r²SCAN on HSE06 geometries predicts that a carbon dopant on an oxygen site neighboring a lanthanum dopant on an aluminum site (CO–LaAl) in sapphire (Al2O3) (charge -1, spin 1/2, about C1 symmetry, nucleus: Al with 5 O at 1.84 to 2.07 Å and 1 C at 1.91 Å, 1.91 Å from the atom with the most spin) (remark: the isotropic part lacks core polarization) has an isotropic ²⁷Al hyperfine coupling a of -43.3 MHz and an axial ²⁷Al hyperfine coupling b (A∥ = a + 2b) of 2.33 MHz.
PBEsol on HSE06 geometries predicts that a carbon dopant on a nitrogen site neighboring a zirconium dopant on an aluminum site (CN–ZrAl) in 2H-AlN (charge +1, spin 1/2, about C3v symmetry, nucleus: Al with 4 N at 1.89 to 1.90 Å, 2.87 Å from the atom with the most spin) (remark: the isotropic part lacks core polarization) has an isotropic ²⁷Al hyperfine coupling a of 11.3 MHz and an axial ²⁷Al hyperfine coupling b (A∥ = a + 2b) of 0.48 MHz.